First-principles data

When cubic InAs (F4̄3m) ((110)[001] shear loading, all other σij = 0) is calculated with r2SCAN, the shortest In–As bond length at peak stress among bonds present in the unstrained crystal is 2.61 Å and the longest In-As distance at maximum stress among pairs that are neighbours in the undeformed lattice is 2.81 Å.